Computed values

[r²SCAN+rVV10] lone Cu adatom on the Zr-alloyed Ta(110) surface, with Zr in 25% of top-layer sites (remark: the slab's magnetism may be an artefact; the added element's arrangement is assumed): closest Ta separation at the diffusion saddle point (lowest-barrier hop) = 2.45 Å, zTS − z_top(clean) for the lowest-barrier hop = 1.81 Å, Bader charge at the transition state of the lowest-barrier hop = -0.46 e, adatom spin moment magnitude (Hirshfeld) at the lowest-barrier hopping saddle point = 0.00 μ_B
[rev-vdW-DF2] a single Cu adatom on bare cubic TaN(100), distorted (remark: a soft, vacancy-free slab, unlike the real crystal): nearest Ta neighbor distance at the minimum-energy binding site = 2.69 Å, elevation above the unadsorbed surface's outermost atom at the energetically lowest site = 1.86 Å, QTAIM (Bader) charge at the minimum-energy site = -0.28 e, Hirshfeld spin moment (absolute value) of the adsorbed atom at its global-minimum adsorption site = 0.00 μ_B